Formula	Symmetry	System	Method	Remark	Result	measured
Al7As4Sb3	R3m	on the lattice of Al7P4Sb3	PBEsol	-	minimum optical phonon frequency ω_min at the Γ point (imaginary modes negative) 29.64 cm-1	-
Zr2Sn	I4/mmm	-	HSE06	-	bulk elastic modulus 114 GPa	-
BaZnTe2O7	Ama2	at 2.5 GPa	r2SCAN+D3(BJ)-ATM	-	average ε_∞ 4.029; direction-averaged n(0) 2.007	-
Y2CuPd	Fm-3m	-	HSE06	-	calculated band gap 0.00 eV	-
yttrium sulfide	Fddd	-	LDA	-	calculated band gap 1.61 eV	Y2S3 (monoclinic, P21/m): band gap = 2.58 eV
Y2CS	R3m	-	LDA	doubtful: it includes the strain energy of another functional's geometry	ΔH_f -1.33 eV atom⁻¹	-
MgIrZn2	I4/mmm	-	optB86b-vdW	-	average DOS within approximately ±0.2 eV of the Fermi level 0.356 states/eV per atom; mean Fermi speed 6.888 10⁵ m/s	-
ZnAsI	Cmcm	-	r2SCAN+D3(BJ)	-	ΔH_f -0.53 eV atom⁻¹	-
Sc2Rh3In2	R-3m	-	r2SCAN	-	average DOS within approximately ±0.2 eV of the Fermi level 0.479 states/eV per atom	-
Sr2TlTaO6	Fm-3m	-	LDA	doubtful: it includes the strain energy of another functional's geometry	ΔH_f -2.73 eV atom⁻¹	-
PdZnIn4	P4/mmm	-	PET-OMat-S (machine-learned potential)	-	bulk elastic modulus 46 GPa	-
Mo2Al	P-3m1	-	HSE06	-	C13 117.0 GPa; C33 405.1 GPa; C44 88.26 GPa; Hill-averaged Poisson ratio 0.301; v_L (polycrystal) 6.730 km s⁻¹; polycrystalline transverse sound velocity 3.590 km s⁻¹	-